{"formula": "O vacancy close to the o-HfO2(100)/a-SiO2 heterointerface", "case": "site 0.4 Å deep in the orthorhombic HfO2 layer from interface 2, bound to 2 Hf atoms", "xc": "HISS", "remark": "one site in one model; shallow levels aren't counted", "stable charge with the Fermi level at the VBM of orthorhombic HfO2 [e]": 2, "stable charge with the Fermi level at the CBM of orthorhombic HfO2 [e]": -2}
{"formula": "an O vacancy near the interface of orthorhombic HfO2(100) on amorphous Al2O3", "case": "0.1 Å into the orthorhombic HfO2 from interface 2, at a site bonded to 1 Al + 2 Hf", "xc": "HISS", "remark": "one site in one model; shallow levels aren't counted; includes a wider rearrangement of the stack", "stable charge with the Fermi level at the VBM of orthorhombic HfO2 [e]": 2, "stable charge with the Fermi level at the CBM of orthorhombic HfO2 [e]": -2}